DFT results

Formula, Symmetry, System, Theory, Remark, Result
diamond cubic Si, Fd-3m, "Ge on Si's site next to a vacancy of Si, net spin 0 μB at charge +2 and 1 μB at charge +1", DD-r2SCAN, "such barriers missed their lab check, and real ones can be far lower", "classical barrier to hole trapping by the defect in charge state +1, from configuration-coordinate curves 0.01 eV; ΔEb for h⁺ capture (Marcus), initial charge state +1 0.01 eV"
wurtzite GaN, P6_3mc, "Mn_{Ga} defect, net spin moment: 2 μB for charge +2, 3 μB for charge +1", DD-r2SCAN, "from an extrapolated curve; such barriers missed their lab check, and real ones can be far lower", "classical barrier to electron trapping by the defect in charge state +2, from configuration-coordinate curves 1.86 eV"
InGaZnO4, P2/m, "Zn on Ga's site next to a vacancy of O, with its cations ordered, on the O site with 2 Ga + 2 Zn neighbours at a mean 1.99 Å, net spin 1 μB at charge 0 and 0 μB at charge -1", HISS, "one charge is never the lowest (negative U); such barriers missed their lab check, and real ones can be far lower", "classical barrier to electron trapping by the defect in charge state 0, from configuration-coordinate curves 0.12 eV; Marcus barrier for conduction-band electron capture by the 0 charge state 0.12 eV; classical barrier to hole trapping by the defect in charge state -1, from configuration-coordinate curves 1.08 eV; ΔEb for h⁺ capture (Marcus), initial charge state -1 1.13 eV"
beta-Si3N4, -, "O_{N} defect, N site with 3 Si ligands, mean bond length 1.74 Å, net spin moment 1 μB when the charge is -2 and 0 μB when it is -3, metastable geometry at charge -2", HSE06 hybrid DFT, "it has rearranged away from the named sites; one charge is never the lowest (negative U); from an extrapolated curve; such barriers missed their lab check, and real ones can be far lower", "classical barrier to hole trapping by the defect in charge state -3, from configuration-coordinate curves 2.35 eV"
baddeleyite-type HfO2, -, "C_{O}-H_{i}, at the O site with 4 Hf neighbors (average distance 2.20 Å), spin moment 1 μB in the -2 charge state and 0 μB in the -3 charge state", HSE06 hybrid DFT, "one charge is never the lowest (negative U); the pair isn't bound at some charges; the host also self-traps holes; from an extrapolated curve; such barriers missed their lab check, and real ones can be far lower", "classical barrier to hole trapping by the defect in charge state -3, from configuration-coordinate curves 1.44 eV"
zinc blende Si0.5Ge0.5, -, "Fe_{Si} defect, ordered alloy, total magnetic moment 5 μB for q = -1 and 4 μB for q = -2", DD-r2SCAN, "such barriers missed their lab check, and real ones can be far lower", "classical barrier to electron trapping by the defect in charge state -1, from configuration-coordinate curves 0.01 eV; Marcus barrier for conduction-band electron capture by the -1 charge state 0.01 eV"
2H-AlN, -, "Y_{Al}-V_{Al}, μ_tot(q = -2) = 1 μB, μ_tot(q = -3) = 0 μB, q = -2 in a metastable atomic configuration", r2SCAN meta-GGA, "the carrier changes its orbital on the way; from an extrapolated curve; such barriers missed their lab check, and real ones can be far lower", "classical barrier to hole trapping by the defect in charge state -3, from configuration-coordinate curves 2.37 eV"
4H-SiC, -, "Cl_{C}-V_{C}, hexagonal–hexagonal C site pair, spin magnetic moment 1 μB at charge +2 and 0 μB at charge +1, in a higher-lying local minimum at charge +2", DD-r2SCAN, "such barriers missed their lab check, and real ones can be far lower", "classical barrier to electron trapping by the defect in charge state +2, from configuration-coordinate curves 1.93 eV; Marcus barrier for conduction-band electron capture by the +2 charge state 1.09 eV; classical barrier to hole trapping by the defect in charge state +1, from configuration-coordinate curves 0.86 eV; ΔEb for h⁺ capture (Marcus), initial charge state +1 0.37 eV"
cubic GaP, -, "Ru_{Ga} defect, net spin moment: 0 μB for charge +1, 1 μB for charge 0", r2SCAN meta-GGA, "from an extrapolated curve; such barriers missed their lab check, and real ones can be far lower", "classical barrier to electron trapping by the defect in charge state +1, from configuration-coordinate curves 1.34 eV"
diamond-cubic Ge, -, "Cu_{Ge} defect, net spin moment: 1 μB for charge 0, 2 μB for charge -1", DD-r2SCAN, "the spin is unsure; depends on the cell's size; from an extrapolated curve; such barriers missed their lab check, and real ones can be far lower", "classical barrier to electron trapping by the defect in charge state 0, from configuration-coordinate curves 1.53 eV; classical barrier to hole trapping by the defect in charge state -1, from configuration-coordinate curves 0.30 eV"
bixbyite In2O3, -, "Mo_{In} defect, In site with 6 O ligands, mean bond length 2.19 Å, net spin moment 1 μB when the charge is +2 and 2 μB when it is +1, metastable geometry at charge +2", DD-r2SCAN, "from an extrapolated curve; such barriers missed their lab check, and real ones can be far lower", "classical barrier to electron trapping by the defect in charge state +2, from configuration-coordinate curves 0.00 eV"
alpha-quartz SiO2, P3221, "Cu on Si's site, net spin 3 μB at charge 0 and 2 μB at charge -1", DD-r2SCAN, "the carrier changes its orbital on the way; a real capture probably passes through an excited state; from an extrapolated curve; such barriers missed their lab check, and real ones can be far lower", "classical barrier to hole trapping by the defect in charge state -1, from configuration-coordinate curves 1.01 eV"